Computed values

crystal  space group  functional  average volume per atom [Å³/atom]
ordered Hf$_{0.5}$Zr$_{0.5}$O$_2$  No. 119  SevenNet-l3i5 (machine-learned potential)  15